Q: What does PBEsol give for the (010) face of orthorhombic Ba₂Fe₃IrAs₄ (C222, no. 21) (treated as non-magnetic)?
A: The work function Φ is 1.4 eV.

Task: estimate the r2SCAN result for the (112) face of tetragonal LuTaRu₄Sn₂ (P4/mmm, no. 123).
Answer: work function Φ 4.4 eV

Q: What does PBEsol give for the (100) face of cubic CuAl (P2₁3, no. 198)?
A: The work function Φ is 4.4 eV.

Task: estimate the r2SCAN result for the (111) face of orthorhombic PrNiGe₃ (Cmmm, no. 65) (treated as non-magnetic).
Answer: work function Φ 3.7 eV

Q: What does PBEsol give for the (01-15) surface of Zr2Nb4Mn7 (R-3m) (no spin)?
A: The work function Φ is 4.2 eV.

Task: estimate the r²SCAN+rVV10 result for the (110) face of tetragonal TlPb₂BiSe₄ (P4/mmm, no. 123).
Answer: work function Φ 4.0 eV

Task: estimate the r2SCAN result for the (110) face of tetragonal MnFe₂IrB₂ (I4₁md, no. 109).
Answer: work function Φ 5.0 eV

Task: estimate the r2SCAN result for the (301) face of tetragonal CrH₂ (I4/mmm, no. 139).
Answer: work function Φ 4.1 eV

Q: What does r2SCAN give for the (101̄0) face of hexagonal Co₃Ni₄B₃ (P6₃mc, no. 186)?
A: The work function Φ is 4.7 eV.

Q: What does r2SCAN give for the (0001) face of rhombohedral Re₃B (R3̄c, no. 167)?
A: The work function Φ is 5.3 eV.

Task: estimate the PBEsol result for the (010) face of orthorhombic MoMn₂C (Cmcm, no. 63) (treated as non-magnetic).
Answer: work function Φ 5.0 eV

Task: estimate the r2SCAN result for the (011̄2) face of rhombohedral Nb₂O₃ (R3̄c, no. 167).
Answer: work function Φ 3.4 eV

Q: What does PBEsol give for the (101̄4) face of rhombohedral AcCoNi₂ (R3̄m, no. 166)?
A: The work function Φ is 3.5 eV.

Q: What does r2SCAN give for the (2-1-11) surface of PtAs2O6 (P-31m)?
A: The work function Φ is 5.7 eV.

Q: What does r2SCAN give for the (110) face of L21 ScCo₂Ge?
A: The work function Φ is 3.9 eV.

Q: What does r2SCAN give for the (112̄2) face of hexagonal U₂Os₃Si (P6₃/mmc, no. 194)?
A: The work function Φ is 3.9 eV.

Q: What does r2SCAN give for the (210) face of antifluorite Rh₂As?
A: The work function Φ is 4.8 eV.

Task: estimate the r²SCAN+rVV10 result for the (011) face of monoclinic CoBi₃ (P2₁/c, no. 14).
Answer: work function Φ 4.0 eV

Task: estimate the r2SCAN result for the (210) surface of V4MnFe3 (P-4m2).
Answer: work function Φ 4.2 eV

Task: estimate the PBEsol result for the (103) face of alpha-MoSi₂ (I4/mmm, no. 139).
Answer: work function Φ 4.6 eV
Measurements on MoSi2 (I4/mmm) find a work function of 4.73 eV.

Q: What does r2SCAN give for the (100) surface of half-Heusler MgCuSb (F-43m)?
A: The work function Φ is 4.0 eV.

Q: What does r2SCAN give for the (110) surface of LuScVFe3 (P213)?
A: The work function Φ is 3.6 eV.

Q: What does r2SCAN give for the (0001) face of D019 Fe₃Sn (P6₃/mmc, no. 194)?
A: The work function Φ is 4.5 eV.

Q: What does PBEsol give for the (111) surface of Mn2C (Pnnm)?
A: The work function Φ is 5.0 eV.